Calculated properties

LAK on r2SCAN geometries run on a-In–Ga–Zn–O with cation ratio In:Ga:Zn = 1:1:2, O atom (bonded to 1 In and 3 Zn; 3.46 Å from the defect) at an O vacancy holding two H (charge +2; as one H on metal and a hydroxyl; the missing O was bonded to 2 In and 2 Zn; nearest metals Zn at 1.8 Å, In at 2.1 Å, In at 2.4 Å, Zn at 3.0 Å and Ga at 3.4 Å) (remark: such values missed their lab check; a learned potential made the glass) finished: ¹⁷O C_Q = 2.18 MHz
r2SCAN+rVV10 run on Si(100)-(2×1):H, one H per surface dimer atom, reaction Si-H* + AlMe3 → Si-AlMe2* + CH4 (ligand exchange on a hydrogen-ended surface), cell cross-section 1.18 nm² parallel to the surface finished: r(Al-Si), bond formed, in the product geometry = 2.45 Å